Calculated properties

α-cristobalite SiO$_2$(101) surface with 4.9 single silanol groups per nm², C atom (in a molecule with no bond to the surface; bonded to H, N and 2 C; one of 2 alike) of intact adsorbed SiH3(NiPr2), surface coverage 0.61 nm⁻² by HSE06 ΔSCF on r2SCAN+rVV10 geometries (remark: not checked against measurements) => core-level C 1s binding-energy shift (relative to C bonded to H, N and 2 C in gaseous SiH3(NiPr2)) 0.05 eV